Simulation summary

r²SCAN run on Y2Co3Ru (P63/mmc, hexagonal) finished: formation energy = -0.15 eV/atom
r²SCAN run on Cu2NiSe3 (Cc) finished: formation energy = -0.22 eV/atom
r²SCAN run on Ca2Cu (C2/m, monoclinic) finished: formation energy = -0.08 eV/atom
r2SCAN+U run on Eu2BiFeO7 (Imma, orthorhombic) finished: formation energy = -2.25 eV/atom
r²SCAN run on Ti4WZn3 (P4/mmm) finished: formation energy = -0.19 eV/atom
r²SCAN run on Zr6CoSn2 (P-62m, hexagonal) finished: formation energy = -0.45 eV/atom
r²SCAN run on Cs4CdZnSn2 (C2/m, monoclinic) finished: formation energy = -0.28 eV/atom
r²SCAN run on Ba2EuPtO6 (Fm-3m, cubic) finished: formation energy = -2.31 eV/atom
r²SCAN run on CoPd3 (P63/mmc) finished: formation energy = 0.02 eV/atom
r²SCAN run on Y12Fe6Al (Im-3) finished: formation energy = 0.03 eV/atom
r2SCAN+rVV10 run on AgSn2TeS3 (R-3m, rhombohedral) finished: formation energy = -0.34 eV/atom
r2SCAN+rVV10 run on Tl3Ce3NpSe8 (R-3m) finished: formation energy = -1.56 eV/atom
r²SCAN run on SrNiSn2 (R-3m) finished: formation energy = -0.47 eV/atom
r²SCAN run on CaPt2AuO6 (Cmmm) finished: formation energy = -1.09 eV/atom
r2SCAN+rVV10 run on BaSn2Cl6 (C2/m, monoclinic) finished: formation energy = -1.77 eV/atom
r²SCAN run on Er3CrS6 (Pnnm, orthorhombic) finished: formation energy = -2.06 eV/atom
r2SCAN+rVV10 run on Ba5PdP (P21/m, monoclinic) finished: formation energy = -0.59 eV/atom
r2SCAN+rVV10 run on NaMgTeI (P3m1, trigonal) finished: formation energy = -1.20 eV/atom
r²SCAN run on Ti6CrBi2 (P-62m, hexagonal) finished: formation energy = -0.10 eV/atom
r²SCAN run on Zr8In (I4/mmm, tetragonal) finished: formation energy = -0.10 eV/atom
r²SCAN run on V12Ga3Sb (Pmmm) finished: formation energy = -0.24 eV/atom
r²SCAN run on LiScZrS4 (Imma, orthorhombic) finished: formation energy = -1.93 eV/atom
r²SCAN run on Sr2PtAuGa4 (Amm2, orthorhombic) finished: formation energy = -0.69 eV/atom
r²SCAN run on La2Mg4PtCu (Amm2, orthorhombic) finished: formation energy = -0.46 eV/atom